At the MN12-L level, bismuth oxytelluride (I4/mmm) shows a DOS near EF (about ±0.2 eV) of 0.038 states/eV per atom.

According to DFT (PBEsol), Mg5S4Se (R3m) has a θD from the mean sound velocity of 319.9 K.

At the DFT (PBEsol) level, Ba2Sr4Se3Te3 (C2/m) shows a bulk elastic modulus of 38 GPa.

At the N12 level, MgZnSi2Sb2P2 (C2) shows a hole effective mass (harmonic mean over directions) of 0.231 m₀ and an energy relative to the composition-weighted average of MgZnSi2P4 and MgZnSi2Sb4 in their I-4 forms of 61.22 meV atom⁻¹.